Within r2SCAN+SOC, Ge1 Mg1 S4 Zn1 (I-4) (+2.4% axial strain in the [110] direction) is found to have a volume of 22.0 Å³ per atom.
Within PET-MAD-S 1.6 (machine-learned potential), BaCuZnGa2 (I-4m2) is found to have a formation energy of -0.33 eV per atom.
Cd1 Cs1 P1 (P6_3/mmc) was studied in r2SCAN+rVV10+SOC, where its calculated smallest direct gap equals 0.706 eV.
Within r2SCAN, CdSnZn2Te4 (I-4) is found to have a volume of 34.1 Å³ per atom.
Within HSE12s+SOC, C4 Mo1 Si1 W2 (P3m1) is found to have a density of states within about 0.2 eV of the Fermi level of 0.348 states/eV per atom.
Within r2SCAN-L, RhZn2Ga (P4/mmm) is found to have a density of states within about 0.2 eV of the Fermi level of 0.389 states/eV per atom and a mean Fermi velocity of 7.827 10⁵ m/s.
Within EAM (force field), MoSi2-type Au2Al (I4/mmm) is found to have a lowest optical phonon at the zone centre (negative if imaginary) of 95.28 cm⁻¹.
Bi1 O2 Y2 (I4/mmm) was studied in PBEsol, where its density of states within about 0.2 eV of the Fermi level equals 0.120 states/eV per atom.
Within GLLB-SC, B3 N2 P1 (I-4m2) (+1.5% axial strain in the [100] direction) is found to have a calculated smallest direct gap of 2.293 eV.
Within HSE06, Ir1 Sc2 (I4/mmm) is found to have a volume of 20.1 Å³ per atom.
Within PBEsol, CuPN2 (I-42d) is found to have a lowest optical phonon at the zone centre (negative if imaginary) of 118.7 cm⁻¹ and a lattice thermal conductivity along the c axis at 300 K of 17.86 W/(m K).
Within LDA, Co2 Mg1 P2 (I4/mmm) is found to have a volume of 12.2 Å³ per atom.
Within MVS, SnGeS4 (I-4) (+1.5% biaxial strain in the (100) plane) is found to have a calculated smallest direct gap of 3.341 eV.
Within LDA, α-TiPd (under biaxial strain of +2.4% in the (100) plane, other dimensions fixed) is found to have a lowest optical phonon at the zone centre (negative if imaginary) of 69.83 cm⁻¹.
BaZnO2 (P3121) was studied in HSE06, where its calculated band gap equals 3.94 eV.
CaLaAsTe (R3m) (on the lattice of CaLaAsSe) was studied in TASK, where its calculated smallest direct gap equals 2.077 eV.
K1 N1 O2 (Amm2) was studied in r2SCAN, where its formation energy equals -0.98 eV per atom. In the lab, K1 N1 O2 (rhombic) shows a formation enthalpy of -88.39 kcal/mol (298 K).
Within MACE-MPA-0+D3(BJ) (machine-learned potential), As6 Ga5 In3 P2 (R3m) is found to have a bulk modulus of 66 GPa.
Within EAM (force field), Au5 Cu4 (I4/mmm) (remark: doubtful: it relaxed to a cell whose proportions differ from the given one's by over 8%; without LO-TO splitting) is found to have a highest zone-center phonon frequency of 170 cm⁻¹.
Within r2SCAN, Os1 P4 Si4 (P1) (+1.5% axial strain in the [010] direction) is found to have an energy relative to the unstrained cell of 2.681 meV/atom and a uniaxial stress, positive in tension of 3.387 GPa.
Rh1 V1 Zn1 (P4/nmm) was studied in r2SCAN, where its volume equals 13.4 Å³ per atom.
In5Ga3Sb8 (R3m) was studied in PET-OMAD-S (machine-learned potential), where its shear modulus (Hill average) equals 22.30 GPa, its Young's modulus (Hill average) equals 57.22 GPa, its elastic constant C11 equals 77.60 GPa, its elastic constant C12 equals 28.30 GPa, its elastic constant C13 equals 25.38 GPa and its elastic constant C33 equals 82.37 GPa.
Within HSE06, Fe1 Hf1 Sb2 (P-3m1) is found to have a volume of 20.7 Å³ per atom.
Within r2SCAN, Br2 H1 K1 (R-3m) (ε = -3.6% along [1-100], all other strain components zero) is found to have an energy relative to the unstrained cell of 1.654 meV/atom and a uniaxial stress, positive in tension of -0.405 GPa.
Within PBEsol, VPt (P21/m) (on the lattice of VNi) is found to have a density of states within about 0.2 eV of the Fermi level of 0.746 states/eV per atom and a mean Fermi velocity of 4.009 10⁵ m/s.
Within PBEsol, Al3 Nb1 Pt2 (P4/mmm) is found to have a lowest optical phonon at the zone centre (negative if imaginary) of 53.52 cm⁻¹.
Cs1 Ir1 Se2 (P6_3/mmc) was studied in PET-MAD-S 1.6 (machine-learned potential), where its formation energy equals -0.70 eV per atom.
Mg2 Se1 Te1 (I-42d) was studied in r2SCAN, where its density equals 3.554 g/cm³, its mean distance to the nearest neighbour equals 2.640 Å, its lattice constant a equals 6.210 Å, its lattice constant c equals 12.37 Å and its mean distance from Mg to its 4 nearest neighbours equals 2.689 Å.
In4 S4 Se1 Te1 (Imm2) was studied in PBEsol, where its static dielectric constant equals 8.6.
Within r2SCAN+rVV10, Pt4 S2 Se5 Te1 (P3m1) (+1.5% (0001) biaxial strain) is found to have a density of states within about 0.4 eV of the Fermi level of 0.264 states/eV per atom.
H1 Rb1 S1 (P2_1/m) (under biaxial strain of +1.5% in the (010) plane, other dimensions fixed) was studied in PBEsol (remark: without LO-TO splitting), where its highest zone-center phonon frequency equals 2563 cm⁻¹.
Within LDA, ReB2-type RuB2 (P63/mmc) is found to have a formation energy of -0.30 eV per atom.